| Compound | Space group | Theory | Remark | Result |
|---|---|---|---|---|
| SrYAgSe3 | C2/m | mBEEF | - | formation energy -1.67 eV/atom |
| MoAu8 | I4/mmm | r²SCAN | - | lowest optical phonon at the zone centre (negative if imaginary) 61.10 cm⁻¹ |
| La$_2$N$_3$Ni$_2$O | Fmmm | r²SCAN | - | volume 13.1 Å³/atom |
| CSnYZr | P$\bar{3}$m1 | HSEsol | without LO-TO splitting | highest zone-center phonon 535 cm-1 |